DFT results

Formula, Symmetry, Functional, Remark, ΔE relative to R3m [meV/atom]
wurtzite HgS, P63mc, PET-OMAD-S (machine-learned potential), -, -0.26
CSn, "P-6m2, no. 187", TM, doubtful: it includes the strain energy of another functional's geometry, 741.4
1T-NbS2, -, LDA (VWN), doubtful: it includes the strain energy of another functional's geometry, 30.72